{"formula": "HoCoNi2Be2", "sg": "Cmmm", "xc": "DFT-r2SCAN", "mass density [g/cm^3]": 8.29, "energy above the convex hull of competing phases [meV per atom]": 16, "total DOS at the Fermi energy [per eV per atom]": 0.50}
{"formula": "Hf3CN", "sg": "R3m", "xc": "r2SCAN+rVV10", "mass density [g/cm^3]": 13.08, "energy above the convex hull of competing phases [meV per atom]": 19, "cohesive energy Ec [eV atom⁻¹]": 7.82, "total DOS at the Fermi energy [per eV per atom]": 0.61}
{"formula": "Ca2Sb2O7 (calcium pyroantimonate)", "sg": "Imma", "xc": "DFT-r2SCAN", "mass density [g/cm^3]": 5.17, "energy above the convex hull of competing phases [meV per atom]": -81, "cohesive energy Ec [eV atom⁻¹]": 5.01}
{"formula": "YGa3", "sg": "P63/mmc", "xc": "DFT-r2SCAN", "mass density [g/cm^3]": 6.45, "energy above the convex hull of competing phases [meV per atom]": 8, "cohesive energy Ec [eV atom⁻¹]": 3.74, "total DOS at the Fermi energy [per eV per atom]": 0.25}